First-principles data

β-Si3N4(0001), surface coverage 6.0 NH2 nm⁻² and 6.0 NH nm⁻², reaction N-H* + Si(OEt)4 → N-Si(OEt)3* + EtOH (first ligand exchange), lateral cell area of 1.50 nm² by r2SCAN+rVV10 → QTAIM (Bader) charge of the reacting N atom at the transition state -1.87 e, QTAIM (Bader) charge of the reacting H atom at the transition state 0.54 e, QTAIM (Bader) charge of the reacting Si atom at the transition state 3.28 e, QTAIM (Bader) charge of the reacting O atom at the transition state -1.24 e